Computed values

formula; symmetry; functional; result
RbIn4I5; I4/m; r²SCAN+rVV10; V/N 42.4 Å^3/atom
LaYPt10; Pmmm; r2SCAN; "N_5d(EF) of La in states/(eV·La atom) 0.21; N_4f(EF) of La in states/(eV·La atom) 0.054; N_4d(EF) of Y in states/(eV·Y atom) 0.24; N_5d(EF) of Pt in states/(eV·Pt atom) 0.60"
SrZnPF; P4/nmm; r2SCAN; "Sr–F nearest-neighbor distance 2.46 angstrom; Zn–P nearest-neighbor distance 2.48 angstrom"
Tl3OsBr2Cl6; C2/m; r²SCAN+rVV10; "average Bader volume per Tl atom 31.7 Å3; average Bader volume per Os atom 13.1 Å3; average Bader volume per Br atom 40.0 Å3; average Bader volume per Cl atom 27.1 Å3"
Pd5AuP; P4/mmm; r2SCAN; "average Bader volume per Pd atom 15.5 Å3; average Bader volume per Au atom 17.9 Å3; average Bader volume per P atom 11.9 Å3"
LaIClF; R3m; r²SCAN+rVV10; "theoretical minimum vertical gap between the valence and conduction bands 3.35 eV; theoretical band gap including spin-orbit coupling 2.98 eV"
La4PdPtI2; P2/m; r²SCAN+rVV10; g(EF) 0.88 per eV per atom
LuZrF7; P21; r2SCAN; "per-atom electron population of the occupied Lu(5d) states 0.9; occupied Lu 5d band center relative to the valence band maximum -2.87 eV; per-atom electron population of the occupied Lu(4f) states 14; occupied Lu 4f band center relative to the valence band maximum -0.28 eV; per-atom electron population of the occupied Zr(4d) states 1.5; occupied Zr 4d band center relative to the valence band maximum -3.26 eV"